DFT results

When KCoF3 in P4/mmm, tetragonal is calculated with optB86b-vdW, the magnetic moment is 0.00 Bohr magnetons per atom. When Pt2CoSi in Fmmm, orthorhombic is calculated with DFT-PBEsol, the magnetic moment is 0.25 Bohr magnetons per atom.